Simulation summary

| formula | symmetry | system | functional | result | measured |
|---|---|---|---|---|---|
| C14H4S12 | P21, monoclinic | - | HSE06+D3 | theoretical smallest direct gap 2.194 eV; hole mass (harmonic mean over directions) 1.185 m_e | - |
| Mg2AsN3 | Cmce | on the lattice of Mg2PN3 | DSH | theoretical smallest direct gap 4.601 eV | - |
| ordered Mg0.5Zn0.5S0.75Se0.25 | R3m, rhombohedral | - | PBEsol+D3 | theoretical smallest direct gap 2.008 eV | - |
| Na2InBiCl6 | R3, rhombohedral | in the unit cell of Na2InBiBr6 | M05 | theoretical smallest direct gap 4.936 eV | - |
| K2Zn2STeSe | Cm, monoclinic | in the unit cell of K2Cd2STeSe | hybrid DFT (HSE06) | theoretical smallest direct gap 2.399 eV | - |
| RbAuSe | Cmcm, orthorhombic | +2% isotropic strain within the (001) plane | GW (G₀W₀@PBE) | theoretical smallest direct gap 3.090 eV | - |
| CdSnMg2O4 | Pmm2 | - | hybrid DFT (HSE06) | theoretical smallest direct gap 2.018 eV; median energy of the optical transitions 5.574 eV | - |
| LaScOSe2 | P4/nmm, tetragonal | in the unit cell of LaInOSe2 | hybrid DFT (HSE06) | theoretical smallest direct gap 1.030 eV | - |
| BaZrPbO5 | C2/c, monoclinic | - | N12-SX | theoretical smallest direct gap 2.725 eV; median energy of the optical transitions 8.684 eV | - |
| C4H8N2O2S | P-1, triclinic | - | HSE06+D3 | theoretical smallest direct gap 3.608 eV | - |
| hexagonal CrSi2 | - | - | rSCAN | theoretical smallest direct gap 0.719 eV | smallest direct gap = 0.67 eV (optical absorption) |
| Au5PS4Cl2 | Cm, monoclinic | - | DFT (LDA) | theoretical smallest direct gap 1.339 eV | - |